{"compound": "ordered Na1.5Li1.5As", "space_group": "P21/m", "method": "r2SCAN meta-GGA", "magnetic moment [μ_B/atom]": 0.00}